Calculated properties

hybrid DFT (HSE06) gives B2AsP [I-42d] (temperature: 300) a lattice thermal conductivity along the most conductive direction at 300 K from the Boltzmann transport equation with HSE06 of 298.38 W/m-K, an orientation-averaged phonon thermal conductivity at 300 K excluding phonon-isotope scattering (BTE with the HSE06 hybrid functional) of 312.17 W/m-K, a four-phonon scattering rate normalized to the total rate for heat-carrying phonons at 300 K (BTE at the HSE06 level) of 3.4 %, a cutoff MFP giving half of the total lattice thermal conductivity at 300 K by the BTE with the HSE06 hybrid functional of 811.7 nm, a HSE06 lattice thermal conductivity in the a direction at 300 K from the phonon BTE of 298.38 W/m-K and a κ_L along b at 300 K (BTE, HSE06) of 298.38 W/m-K.